Calculated properties

crystal  space group  system  functional  remark  result
HfZrO4  Pc  Ta on Hf's site next to Y on Zr's site, an ordered alloy, in its lowest form at each charge  r2SCAN meta-GGA  the supercell may bias an open shell's anisotropy; not checked against measurements  rate of change of the formation energy with equibiaxial tensile strain in (001), charge -1, Fermi level at the top of the valence band -74 meV/%; dE^f/dε under [100] uniaxial tension, charge state -1, E_F = E_V 14 meV/%
monoclinic HfO2  P2_1/c  Y-Ta pair (Y_Hf–Ta_Hf), ground-state structure at each charge state q  HSE06 hybrid DFT  the supercell may bias an open shell's anisotropy; not checked against measurements  rate of change of the formation energy with equibiaxial tensile strain in (001), charge -1, Fermi level at the top of the valence band -118 meV/%; dE^f/dε under [100] uniaxial tension, charge state -1, E_F = E_V -72 meV/%
alpha-quartz SiO2  P3_221  P-Mg pair (P_Si–Mg_Si), ground-state structure at each charge state q  HSE06 hybrid DFT  the supercell may bias an open shell's anisotropy; not checked against measurements  dE_f/dε for biaxial strain in the (001) plane, tension positive, q = 0 -39 meV/%; strain derivative of the defect formation energy for uniaxial stress along [100] (tensile strain positive), charge state 0, minimum over defect orientations -46 meV/%; strain derivative of the defect formation energy for uniaxial stress along [100] (tensile strain positive), charge state 0, maximum over defect orientations 23 meV/%